Calculated properties

With MACE-MPA-0 (machine-learned potential), we obtain for tetragonal TaNi$_4$ [I4/m, #87] an elastic stiffness coefficient c$_{44}$ of 117.5 GPa, a VRH Poisson's ratio of 0.326, a polycrystalline longitudinal sound velocity of 5.161 km s⁻¹, a S-wave velocity of the polycrystalline material of 2.624 km s⁻¹ and a θ$_D$ from elastic constants of 381.0 K.

Calculations on tetragonal Ga$_4$CO$_4$ [I$\bar{4}$, #82] with SevenNet-l3i5+D3(BJ) (machine-learned potential) yield an elastic stiffness coefficient c$_{44}$ of 66.77 GPa, a VRH Poisson's ratio of 0.320, a polycrystalline longitudinal sound velocity of 5.656 km s⁻¹, a S-wave velocity of the polycrystalline material of 2.908 km s⁻¹ and a θ$_D$ from elastic constants of 410.6 K.

With MACE-MPA-0 (machine-learned potential), we obtain for tetragonal TaNb$_2$Rh$_3$ [P4/mmm, #123] an elastic stiffness coefficient c$_{44}$ of 82.64 GPa, a VRH Poisson's ratio of 0.345, a polycrystalline longitudinal sound velocity of 5.238 km s⁻¹, a S-wave velocity of the polycrystalline material of 2.548 km s⁻¹ and a θ$_D$ from elastic constants of 338.4 K.

With PET-MAD-S 1.6 (machine-learned potential), we obtain for tetragonal Zr$_2$N$_2$O [I4/mmm, #139] an elastic stiffness coefficient c$_{44}$ of 18.20 GPa, a VRH Poisson's ratio of 0.375, a polycrystalline longitudinal sound velocity of 6.772 km s⁻¹, a S-wave velocity of the polycrystalline material of 3.029 km s⁻¹ and a θ$_D$ from elastic constants of 389.5 K.

Calculations on tetragonal TiPtCu [P4/nmm, #129] with PET-MAD-S 1.6 (machine-learned potential) yield an elastic stiffness coefficient c$_{44}$ of 66.70 GPa and a VRH Poisson's ratio of 0.368.

Calculations on trigonal HfZr$_3$CN$_3$ [P3m1, #156] with SevenNet-l3i5 (machine-learned potential) yield an elastic stiffness coefficient c$_{44}$ of 103.0 GPa, a VRH Poisson's ratio of 0.287, a polycrystalline longitudinal sound velocity of 6.927 km s⁻¹, a S-wave velocity of the polycrystalline material of 3.785 km s⁻¹ and a θ$_D$ from elastic constants of 542.5 K.

Calculations on tetragonal FrRbNa$_2$OBr$_2$ [I4mm, #107] with GGA-PBEsol yield an elastic stiffness coefficient c$_{44}$ of 2.26 GPa, a highest Γ-point phonon frequency of the simulation cell of 300.5 cm^-1 and a VRH Poisson's ratio of 0.294.

Calculations on cubic Sr$_6$GeO$_8$ [Fm$\bar{3}$m, #225] with GGA-PBEsol yield an elastic stiffness coefficient c$_{44}$ of 52.85 GPa, a VRH Poisson's ratio of 0.251, a polycrystalline longitudinal sound velocity of 5.958 km s⁻¹, a S-wave velocity of the polycrystalline material of 3.433 km s⁻¹ and a θ$_D$ from elastic constants of 445.9 K.

With PET-OMAD-S (machine-learned potential), we obtain for rhombohedral K$_4$CdAs$_2$ [R$\bar{3}$m, #166] an elastic stiffness coefficient c$_{44}$ of 4.66 GPa, a VRH Poisson's ratio of 0.293, a polycrystalline longitudinal sound velocity of 3.038 km s⁻¹, a S-wave velocity of the polycrystalline material of 1.645 km s⁻¹ and a θ$_D$ from elastic constants of 163.4 K.

Calculations on tetragonal SrLaRu$_2$Ge$_2$ [P4mm, #99] with PET-OMAD-S (machine-learned potential) yield an elastic stiffness coefficient c$_{44}$ of 31.24 GPa, a VRH Poisson's ratio of 0.207, a polycrystalline longitudinal sound velocity of 3.979 km s⁻¹, a S-wave velocity of the polycrystalline material of 2.417 km s⁻¹ and a θ$_D$ from elastic constants of 284.2 K.

Calculations on tetragonal Li$_2$ZnGeTe$_4$ [I$\bar{4}$2m, #121] with PET-MAD-S 1.6 (machine-learned potential) yield an elastic stiffness coefficient c$_{44}$ of 16.56 GPa, a VRH Poisson's ratio of 0.281, a polycrystalline longitudinal sound velocity of 3.290 km s⁻¹, a S-wave velocity of the polycrystalline material of 1.816 km s⁻¹ and a θ$_D$ from elastic constants of 195.3 K.

Calculations on tetragonal La$_4$CuZn [P4/mmm, #123] with GGA-PBEsol yield an elastic stiffness coefficient c$_{44}$ of 23.40 GPa, a VRH Poisson's ratio of 0.207, a polycrystalline longitudinal sound velocity of 2.829 km s⁻¹, a S-wave velocity of the polycrystalline material of 1.720 km s⁻¹ and a θ$_D$ from elastic constants of 189.4 K.

With MACE-MPA-0 (machine-learned potential), we obtain for rhombohedral Ti$_3$Mo$_4$ [R3m, #160] an elastic stiffness coefficient c$_{44}$ of 71.22 GPa, a VRH Poisson's ratio of 0.356, a polycrystalline longitudinal sound velocity of 5.777 km s⁻¹, a S-wave velocity of the polycrystalline material of 2.729 km s⁻¹ and a θ$_D$ from elastic constants of 363.3 K.

With PET-OMat-S (machine-learned potential), we obtain for rhombohedral Mg$_2$Pb$_5$S$_4$Se$_3$ [R3m, #160] an elastic stiffness coefficient c$_{44}$ of 35.32 GPa, a VRH Poisson's ratio of 0.289, a polycrystalline longitudinal sound velocity of 3.548 km s⁻¹, a S-wave velocity of the polycrystalline material of 1.933 km s⁻¹ and a θ$_D$ from elastic constants of 217.8 K.

With SevenNet-l3i5 (machine-learned potential), we obtain for tetragonal MoTiAl$_2$ [P4/mmm, #123] (remark: doubtful: the cell is unstable against strain in DFT) an elastic stiffness coefficient c$_{44}$ of 70.81 GPa and a VRH Poisson's ratio of 0.390.

Calculations on trigonal Ag$_2$GaTlO$_4$ [P$\bar{3}$m1, #164] with PET-MAD-S 1.6 (machine-learned potential) yield an elastic stiffness coefficient c$_{44}$ of 7.38 GPa and a VRH Poisson's ratio of 0.402.

With PET-MAD-S 1.6 (machine-learned potential), we obtain for ScGa5N6 [P3m1] an elastic stiffness coefficient c$_{44}$ of 57.64 GPa, a VRH Poisson's ratio of 0.298, a polycrystalline longitudinal sound velocity of 7.172 km s⁻¹, a S-wave velocity of the polycrystalline material of 3.848 km s⁻¹ and a θ$_D$ from elastic constants of 560.8 K.

With PET-OMat-S (machine-learned potential), we obtain for La3Ag [P4/mmm] an elastic stiffness coefficient c$_{44}$ of 25.43 GPa, a VRH Poisson's ratio of 0.269, a polycrystalline longitudinal sound velocity of 2.673 km s⁻¹, a S-wave velocity of the polycrystalline material of 1.502 km s⁻¹ and a θ$_D$ from elastic constants of 156.6 K.

Calculations on tetragonal Pd$_7$Pb [I4/mmm, #139] with PET-OMAD-S (machine-learned potential) yield an elastic stiffness coefficient c$_{44}$ of 67.71 GPa, a VRH Poisson's ratio of 0.380, a polycrystalline longitudinal sound velocity of 4.195 km s⁻¹, a S-wave velocity of the polycrystalline material of 1.847 km s⁻¹ and a θ$_D$ from elastic constants of 249.1 K.

With MACE-MPA-0 (machine-learned potential), we obtain for trigonal Al$_2$BPAs$_2$ [P3m1, #156] an elastic stiffness coefficient c$_{44}$ of 32.73 GPa, a VRH Poisson's ratio of 0.357, a Vickers hardness H$_V$ from an empirical formula of 4.059 GPa, a polycrystalline longitudinal sound velocity of 5.881 km s⁻¹, a S-wave velocity of the polycrystalline material of 2.776 km s⁻¹ and a θ$_D$ from elastic constants of 345.6 K.

With GGA-PBEsol, we obtain for tetragonal K$_2$CdGeS$_4$ [I$\bar{4}$, #82] an elastic stiffness coefficient c$_{44}$ of 12.15 GPa.

Calculations on tetragonal LaGaO$_2$S [P4mm, #99] with SevenNet-l3i5+D3(BJ) (machine-learned potential) yield an elastic stiffness coefficient c$_{44}$ of 32.74 GPa, a VRH Poisson's ratio of 0.304, a polycrystalline longitudinal sound velocity of 5.241 km s⁻¹, a S-wave velocity of the polycrystalline material of 2.782 km s⁻¹ and a θ$_D$ from elastic constants of 362.1 K.

Calculations on tetragonal Nb$_2$PdNiZn$_2$In$_2$ [P$\bar{4}$m2, #115] with MACE-MPA-0 (machine-learned potential) (remark: doubtful: it relaxed to a cell whose proportions differ from the given one's by over 8%) yield an elastic stiffness coefficient c$_{44}$ of 43.75 GPa, a VRH Poisson's ratio of 0.351, a polycrystalline longitudinal sound velocity of 4.366 km s⁻¹, a S-wave velocity of the polycrystalline material of 2.091 km s⁻¹ and a θ$_D$ from elastic constants of 273.9 K.

Calculations on NaAlHfO4 [I-4] with MACE-MPA-0 (machine-learned potential) yield an elastic stiffness coefficient c$_{44}$ of 26.62 GPa, a VRH Poisson's ratio of 0.275, a polycrystalline longitudinal sound velocity of 4.204 km s⁻¹, a S-wave velocity of the polycrystalline material of 2.341 km s⁻¹ and a θ$_D$ from elastic constants of 303.4 K.